DFT results

the gas-phase addition MoOCl3 + BCl3 → Mo(BCl2O)Cl4 | ωB97X-D3(BJ) | Hirshfeld atomic charge on molybdenum in reactant 1: 0.76 e | B–Cl interatomic distance for the bond undergoing reaction in the second reactant: 1.74 Å | MBO of the reacting B–Cl bond in reactant 2: 1.33 | Hirshfeld charge of the boron atom in the second reactant: 0.16 e